We ran PBEsol on Cs3TeO4Cl (space group P-43m) and found that its lowest q = 0 optical phonon frequency ν_opt (minus sign if imaginary) is 26.03 1/cm, its mean high-frequency relative permittivity is 2.609, its orientationally averaged refractive index in the long-wavelength limit is 1.615 and its linear birefringence (e-ray index minus o-ray index) is 0.000.
We ran r²SCAN on Al3 In1 Sb4 (space group Cm, No. 8) (remark: without LO-TO splitting) and found that its maximum zone-center phonon frequency (no LO-TO splitting) is 317 1/cm.
When Se2 Sn1 Te2 Zr1 (space group Pm, No. 6) is calculated with BEEF-vdW, the V/N is 32.6 Å3/atom.
When Be2CdZnTe4 (space group P3m1) is calculated with LDA, the harmonic average of the effective mass of holes over crystal directions is 0.310 mₑ.